Computed values

Task: estimate the r2SCAN+rVV10 result for a (110) slab of CoNiZnGe (F-43m) (6.0 Å thick layer).
Answer: surface energy 1.6 J/m2

Task: estimate the DFT-r2SCAN result for a (001) slab of NaGaAs (C2/m) (21.3 Å thick layer).
Answer: surface energy 0.2 J/m2

Task: estimate the DFT-HSE06 result for a (100) slab of C49 ZrSi2 (9.2 Å thick layer) (remark: doubtful: it includes the strain energy of another functional's geometry).
Answer: surface energy 2.1 J/m2

Task: estimate the DFT-r2SCAN result for a (100) slab of TaNb2Mo5 (I4/mmm) (11.2 Å thick layer).
Answer: surface energy 2.9 J/m2

Task: estimate the DFT-r2SCAN result for the (010) surface of BaSrGe2 (Pmc21) (12.5 Å film).
Answer: surface energy 0.7 J/m2

Q: What does DFT-PBEsol give for a (10-10) slab of Hf3Ti3Ge2Si (P-62m) (12.1 Å thick layer)?
A: The surface energy is 2.4 J/m2.

Q: What does DFT-r2SCAN give for the (11-20) surface of Ba2AuCuAs2 (P-6m2) (11.0 Å film)?
A: The surface energy is 0.7 J/m2.

Q: What does DFT-PBEsol give for a (100) slab of La3AuAg3 (Imm2) (7.4 Å thick layer)?
A: The surface energy is 1.0 J/m2.

Q: What does DFT-PBEsol give for a (001) slab of Fe2Pd5 (C2/c) (3.5 Å thick layer)?
A: The surface energy is 2.0 J/m2.

Task: estimate the DFT-r2SCAN result for a (100) slab of GaAlNAs (Pmn2_1) (13.9 Å thick layer) (remark: doubtful: it includes the strain energy of another functional's geometry).
Answer: surface energy 0.5 J/m2

Task: estimate the HISS result for a (11-20) slab of SrCaAg2As2 (P-3m1) (8.9 Å thick layer) (remark: doubtful: it includes the strain energy of another functional's geometry).
Answer: surface energy 0.8 J/m2

Task: estimate the DFT-PBEsol result for a (11-20) slab of CoPt2Cu (R3m) (8.0 Å thick layer).
Answer: surface energy 2.3 J/m2